Computed values

When a neutral missing gallium atom (site 1 of 4) in As1 Ga4 N3 (space group Pmn21) (calculated in a cell of 32 atoms) is calculated with DFT (r2SCAN), the density of states within about 0.4 eV of the Fermi level is 0.230 states/eV per atom.
When a (010) slab of Ag2 Se1 Si1 Te2 (space group Cmc21) (11.1 Å slab) is calculated with DFT (r2SCAN), the surface energy is 0.19 J/m2.
We ran r2SCAN+SOC on a (10-10) slab of C1 N2 Nb6 (space group P-31m) (18.4 Å slab) (remark: doubtful: it includes the strain energy of another functional's geometry) and found that its surface energy is 2.81 J/m2.
When a magnesium-on-scandium substitution in Na1 P2 S6 Sc1 (space group Fdd2) (1 out of 4) is calculated with r2SCAN+D3(BJ)-ATM, the substitution energy is 3.36 eV.
We ran MACE-MPA-0 (machine-learned potential) on Ge6 Mo2 W1 (space group Fmmm) and found that its formation energy is -0.09 eV/atom.
When a neutral missing ytterbium atom in P2 Ru2 Yb1 (space group I4/mmm) (calculated in a cell of 25 atoms) is calculated with DFT (r2SCAN), the mean outward shift of the defect site's first shell of neighbours is 0.005 Å and the largest shift of a host atom is 0.039 Å.
When Pt8Cu3AgGa4 (space group Immm) is calculated with PET-OMAD-S (machine-learned potential), the bulk modulus is 196 GPa.
When a (001) slab of Mo1 Nb1 W1 (space group C2/m) (9.0 Å slab) is calculated with DFT (r2SCAN), the mean distance to the nearest neighbour is 2.660 Å, the distance between the film's outermost nuclei is 8.110 Å and the shortest distance between two atoms is 2.608 Å.
We ran PET-OMat-S (machine-learned potential) on Sb substituting for P in BaGaP2O8 (space group P-3) (1 in 6) and found that its substitution energy is 5.05 eV.
When Li1 Mg3 Rh4 Zn4 (space group Cm) is calculated with DFT (PBEsol), the volume is 14.1 Å³/atom.
We ran DFT (PBEsol) on a (11-20) slab of V2CSn MAX phase (7.7 Å slab) and found that its calculated band gap is 0.00 eV.
We ran DFT (r2SCAN) on a boron-on-selenium substitution (site 1 of 2) in As3 P1 Sc8 Se4 (space group R-3m) (1 out of 8) and found that its lattice constant a is 7.676 Å, its lattice constant c is 18.79 Å, its mean distance from the doped site to its 6 nearest neighbours is 2.501 Å and its change in volume per atom is -1.547 %.